Computed values

## an interstitial N2 molecule in amorphous Ga-Zn oxide (Ga:Zn = 1:2), Fermi level at the conduction band minimum, against N2 gas
HISS results
remark: a learned potential made the glass; not checked against measurements; without dispersion
standard deviation over sites beside voids of the formation energy (charge 0): 0.29 eV